First-principles data

crystal & space group & case & method & result \\
\hline
Pb2SSe & I41/amd & (110) surface, 10.6 Å film & PBEsol & γ_surf 0.51 J/m^2 \\
2H-molybdenum diselenide & P63/mmc, #194 & Ca_Mo, 5.56% Ca doping & r2SCAN+D3(BJ) & a-axis length 3.343 Å; c-axis length 12.91 Å; average distance from the impurity site to the 6 nearest atoms 2.732 Å; relative variation of the volume per atom 1.752 % \\